{"formula": "Al on Ga's site with added F near the interface of amorphous SiO2 on amorphous InGaZnO4 (model 2)", "case": "2.3 Å into the amorphous InGaZnO4 from interface 1", "xc": "hybrid DFT (HSE06)", "remark": "one site in one model; includes a wider rearrangement of the stack; its depth differs with its charge; not checked against measurements", "binding energy (positive if bound) relative to a free F atom (Fermi level at the VBM of amorphous InGaZnO4) [eV]": 4.61}
{"formula": "W(110)/monoclinic HfO2(010)/W(110) with an excess of 5.6 O atoms nm⁻²", "case": "mean line of the regular W atoms inside the electrode in a stack", "xc": "LAK ΔSCF on r2SCAN geometries", "remark": "one small model of the interface", "core-level W 4f7/2 binding energy (from the Fermi level, calibrated to one measured line) [eV]": 31.16}
{"formula": "reaction Cu(hfac)2* + O* → Cu(CF3C(O)CC(CF3)O)(hfac)* + OH* on Cu(111)", "case": "hfac: hexafluoroacetylacetonate", "xc": "r2SCAN+rVV10//rev-vdW-DF2", "remark": "the same calculation in rev-vdW-DF2 missed its lab check", "activation barrier from the separately adsorbed reactants [eV]": 0.73}
{"formula": "Si", "sg": "Fd-3m", "case": "cleavage through a sheet of interstitial N in the (111) plane, 1.95 N per nm² or 1 per 4 primitive cells of the plane, neutral cell, cut between atomic planes 2.36 Å apart", "xc": "DFT (r2SCAN)", "rigid separation energy (at a rigid opening of 0.25 Å) [J/m²]": 0.316, "rigid separation energy (at a rigid opening of 0.45 Å) [J/m²]": 0.781, "rigid separation energy (at a rigid opening of 0.65 Å) [J/m²]": 1.262, "rigid separation energy (at a rigid opening of 0.9 Å) [J/m²]": 1.793, "rigid separation energy (at a rigid opening of 1.4 Å) [J/m²]": 2.561, "rigid separation energy (at a rigid opening of 2.2 Å) [J/m²]": 3.013}
{"formula": "amorphous InGaZnO_x (In/Ga/Zn molar ratio 2/3/1)", "case": "Ga atom (bonded to 5 O; to 4 O without the defect; 3.64 Å from the defect) at an O vacancy holding one H (charge +1; as H on metal; the missing O was bonded to 1 In, 2 Ga and 1 Zn; nearest metals Ga at 2.0 Å, Ga at 2.2 Å, Zn at 2.2 Å, In at 2.6 Å and Ga at 2.9 Å)", "xc": "HSE06 on r2SCAN geometries", "remark": "such values missed their lab check; a learned potential made the glass; includes a lasting rearrangement of the glass", "quadrupole coupling C_Q of ⁷¹Ga [MHz]": 18.4}
{"formula": "the gas-phase reaction Mo(CH2CHCHCH2)3 → Mo(CH2CHCHCH2)2 + CH2CHCHCH2", "xc": "rev-vdW-DF2//PBE0-D3(BJ)", "remark": "not checked against measurements; a ground state's spin is unsure", "reaction enthalpy at 298 K [kJ/mol]": 182.9}
{"formula": "amorphous SiO2 with 4.1 OH per nm²", "case": "reaction OH* + PhCOOH → C7H5O2* + H2O (PhCOOH = benzoic acid), 1.45 nm² cell, gas at 10 Pa", "xc": "transition-state theory on HSE06-D3(BJ)//r2SCAN+rVV10", "remark": "r2SCAN+rVV10 missed its lab check on sticking probabilities; an unconfirmed saddle; one patch of a glass that a learned potential made; the slab has a lower form; with estimated vibrations", "log10 of the net rate per site in s⁻¹, ignoring competing reactions (150 °C)": -0.6, "log10 of the net rate per site in s⁻¹, ignoring competing reactions (250 °C)": 1.2, "log10 of the net rate per site in s⁻¹, ignoring competing reactions (350 °C)": 1.0, "log10 of the net rate per site in s⁻¹, ignoring competing reactions (450 °C)": 0.8}
{"formula": "adsorbed HCOOH on Ru(0001)", "xc": "r2SCAN+rVV10//rev-vdW-DF2", "remark": "the same calculation in rev-vdW-DF2 missed its lab check on binding energies", "harmonic free energy of adsorption at 10 Pa (200 °C) [eV]": 0.19, "harmonic free energy of adsorption at 10 Pa (300 °C) [eV]": 0.43, "harmonic free energy of adsorption at 10 Pa (400 °C) [eV]": 0.67}
{"formula": "[SiF5(OH)]²⁻(aq) + HF(aq) ⇌ [SiF6]²⁻(aq) + H2O", "xc": "LC-ωPBE-D3(BJ)/SMD//B3LYP-D4 with no outer waters", "remark": "not checked against measurements, and ωB97M-V/SMD's mean absolute error on binding constants is 8.1 log units", "log10 of the equilibrium constant at 25 °C": 11.2}
{"formula": "amorphous Si3N4 with 4.3 NH2 and 4.3 NH per nm²", "case": "reaction CH3O3S* + H2O → MeSO3H + OH* at a full inhibitor layer of methanesulfonic acid (bound by MeSO3H + NH2* → CH3SO3* + NH3; 3.4 per nm²), 1.16 nm² cell, gas at 10 Pa", "xc": "transition-state theory on optB88-vdW//r2SCAN+rVV10", "remark": "r2SCAN+rVV10 missed its lab check on layers' densities and losses; its edge-sharing tetrahedra may be unusually reactive; one patch of a glass that a learned potential made; the slab has a lower form", "Arrhenius activation energy of the reaction from the adsorbed state (250 °C) [eV]": 1.70, "log10 of the rate constant of the reaction from the adsorbed state in s⁻¹ (250 °C)": -4.7, "log10 of the reverse rate constant in s⁻¹ (250 °C)": -3.4, "Arrhenius activation energy of desorption of the gaseous product (250 °C) [eV]": 1.27, "log10 of the rate constant of desorption of the gaseous product in s⁻¹ (250 °C)": 6.0, "log10 of the reaction probability per collision (250 °C)": -15.4}
{"formula": "isolated slab with 7 metal-atom layers built from bulk ferroelectric Pca21 ZrO2 in the (101) orientation", "case": "polar axis [001], no adsorbates", "xc": "r2SCAN+rVV10", "remark": "not checked against measurements; it may have no barrier to the lower form; only metastable; the k-mesh can miss a band edge", "electron affinity (from the bulk band edge, polarization's positive face) [eV]": 1.69, "electron affinity (from the bulk band edge, polarization's negative face) [eV]": 3.11}
{"formula": "GaN(0001), with three Cl for every four top Ga atoms", "case": "etch step *GaCl + HCl(g) → *GaCl-Cl + H (on 1 N) (HCl splitting its H-Cl bond), at one NGa₄ unit with initial-state N–Ga distances of 1.93, 1.94, 1.95 and 1.98 Å, lateral cell area 1.05 nm²", "xc": "RPBE//r2SCAN+rVV10", "remark": "not checked against measurements; the polar slab has an unscreened field", "adsorption energy before reaction (negative if bound) [eV]": 0.05, "reaction energy (from the separated reactants to the product) [eV]": 2.03}